First-principles data

[HSE06] corundum (Al2O3), calcium dopant on an aluminum site next to a hafnium dopant on an aluminum site: net spin moment (charge +2) = 2 μB, net spin moment (charge +1) = 1 μB, net spin moment (charge 0) = 0 μB, net spin moment (charge -1) = 1 μB, net spin moment (charge -2) = 0 μB
[HSE06] Si, carbon substitutional next to the carbon interstitial: net spin moment (charge -1) = 1 μB
[HSE06] ferroelectric orthorhombic HfO2, aluminum dopant on a hafnium site next to a magnesium dopant on a hafnium site (remark: the host may rearrange around Al_Hf–Mg_Hf(0)): net spin moment (charge 0) = 1 μB
[HSE06] GaN, carbon dopant on a gallium site next to a calcium dopant on a gallium site: net spin moment (charge +1) = 1 μB, net spin moment (charge 0) = 0 μB
[HSE06] monoclinic ZrO2 [P2_1/c], calcium dopant on a zirconium site next to a niobium dopant on a zirconium site (remark: the host may rearrange around Ca_Zr–Nb_Zr(+1)): net spin moment (charge +1) = 0 μB